Crystal; Space group; System; Theory; Remark; Result
MgAg2Cu; I4/mmm; -1.2% biaxial strain in the (110) plane; DFT (LDA); -; volume per atom 14.9 Å³ per atom
tetragonal LaSc2Si3; P4/mmm, no. 123; -; DFT-r2SCAN; -; "D_calc 4.317 g/cm^3; average nearest-neighbor distance 2.747 Å; cell length a 3.622 Å; unit-cell edge length c 9.178 Å; average first-shell bond length around the Si site 3.143 Å"
monoclinic Rb2PdHg2Cl8; C2/m, no. 12; +0.75% shear strain between [010] and [001]; DFT-r2SCAN; without LO-TO splitting; maximum zone-center phonon frequency (no LO-TO splitting) 342 cm-1
tetragonal TiPt2Cu; I4/mmm, no. 139; -; TM; -; heat of formation -0.75 eV atom⁻¹
montroydite (HgO); Pnma; +3.38% shear strain between [100] and [001]; r2SCAN+D3(BJ); -; softest optical mode frequency at q = 0 (negative if unstable) 36.26 cm-1
Zr2CoIr3In2; C222; +3% biaxial strain in the (010) plane, other dimensions held; mBEEF; -; DOS within ~0.2 eV of EF 0.345 states/eV per atom
tetragonal Mg2SnSiAs4; I-4, no. 82; -; DFT-HSE06; -; volume per atom 25.5 Å³ per atom
rhombohedral Nb3Co4Zn; R-3m, no. 166; -; GAM; -; "DOS within ~0.2 eV of EF 0.569 states/eV per atom; spin polarization near EF 79.95 %; highest spin moment of any atom 1.506 μ_B"
triclinic Ge3Se4O2; P1, no. 1; +2.4% biaxial strain in the (010) plane; evGW0@PBEsol; -; theoretical Eg^dir 2.638 eV
monoclinic GaIBr; C2/m, no. 12; -; r2SCAN+D3(BJ); -; theoretical bandgap 2.43 eV
tetragonal WMoSn; I4/mmm, no. 139; at 1.5 GPa; OFR2; -; DOS within ~0.2 eV of EF 0.313 states/eV per atom
orthorhombic Ti3Mn; Immm, no. 71; -; DFT-r2SCAN; -; "cell length a 3.047 Å; b-axis lattice constant 4.439 Å; unit-cell edge length c 8.958 Å; D_calc 5.443 g/cm^3; average nearest-neighbor distance 2.506 Å; shortest center-to-vertex distance in the Ti coordination polyhedron 2.444 Å"